First-principles data

V-phase Sc₂AlSi₂ (no spin) was studied in r2SCAN+rVV10, where its bulk modulus equals 109 GPa.
Mn₅Al₂Ge (I4/mmm) was studied in DFT-r2SCAN, where its density equals 6.06 g/cm³, its energy above competing phases equals 13 meV/atom, its cohesive energy equals 3.63 eV/atom and its states at Fermi level equals 0.55 per eV per atom.
Ru₂CrSi (Fm3̄m) was studied in DFT-r2SCAN, where its density equals 9.23 g/cm³, its energy above competing phases equals -189 meV/atom and its cohesive energy equals 5.71 eV/atom.
Within r2SCAN+rVV10, Ca₂Ir₂O₇ (Fd3̄m) is found to have a magnetic moment of 0.1 μB/atom.
Within DFT-r2SCAN, the MnFePd₆ (113) surface (P4/mmm) is found to have a surface energy of 1.7 J/m2.
Within DFT-r2SCAN, BaSnS₂ (P2₁/c) is found to have a bulk modulus of 30 GPa.
Zr₃Fe₂Si₃ (Cmcm) was studied in DFT-r2SCAN, where its bulk modulus equals 147 GPa.
Ti₈N₅ (C2/m) was studied in DFT-r2SCAN, where its density equals 4.99 g/cm³, its energy above competing phases equals 14 meV/atom, its cohesive energy equals 6.34 eV/atom and its states at Fermi level equals 0.43 per eV per atom.
Within DFT-r2SCAN, the (10-14) surface of MgIn2N2 (R-3m) is found to have a surface energy of 0.9 J/m2.
Within r2SCAN+U, the Sr₁₆YCo₇Nb₈O₄₈ (110) surface (Fm3̄m) (no spin) (remark: may be polar) is found to have a surface energy of 1.9 J/m2.
Pb₄Zr₃TiO₁₂ (Pm) was studied in DFT-HSE06, where its volume equals 14 Å³/atom.
Pd₁₃Ga₅ (C2/m) was studied in DFT-r2SCAN, where its density equals 10.90 g/cm³, its energy above competing phases equals -3 meV/atom, its cohesive energy equals 4.31 eV/atom and its states at Fermi level equals 0.24 per eV per atom.